Computed values

At the DFT-HSE06 level, YRu₂Li₃ [P6/mmm] shows an E_f of 0.09 eV atom⁻¹. According to DFT-r2SCAN, YMnFeSi₂ [F222] (F222 site ordering) (remark: doubtful: it includes the strain energy of another functional's geometry) has an E_f of -0.58 eV atom⁻¹. At the DFT-r2SCAN level, Pd3Ge4 [C2/m] shows an E_f of -0.26 eV atom⁻¹. At the DFT-r2SCAN level, NbCr₂B₄ [Immm] shows an E_f of -0.49 eV atom⁻¹. According to DFT-PBEsol, KLaHf₂O₆ [Fm3̄m] has an E_f of -3.31 eV atom⁻¹. According to PET-MAD-S 1.6 (machine-learned potential), In5CuSe6S2 [R3m] has an E_f of -0.66 eV atom⁻¹. According to MACE-MPA-0 (machine-learned potential), IrCo2Pd2 [P4/n] has an E_f of 0.07 eV atom⁻¹. At the DFT-PBEsol level, GaBAs₂ [R3m] shows an E_f of 0.03 eV atom⁻¹. At the DFT-r2SCAN level, Cr3Pt7 [C2/m] shows an E_f of -0.32 eV atom⁻¹. According to rev-vdW-DF2, Zr2Pt2Se5Te3 [Pm] has an E_f of -0.72 eV atom⁻¹. At the MACE-MPA-0 (machine-learned potential) level, CoPd₂NiSi₄ [Pm] shows an E_f of -0.50 eV atom⁻¹. According to DFT-r2SCAN, Cs2TeAt6 [I4/mmm] has an E_f of -1.09 eV atom⁻¹.